First-principles data

Crystal	Case	Functional	Remark	Number of unpaired electrons (q = +3)	Number of unpaired electrons (q = +2)	Number of unpaired electrons (q = +1)	Number of unpaired electrons (q = 0)	Number of unpaired electrons (q = -1)	μ_Fe in the PAW sphere at defect charge state q = +3 [μ_B]
YAG (YAG)	interstitial Fe	r²SCAN	a lower state may be missing	5	4	3	0.0	1	3.97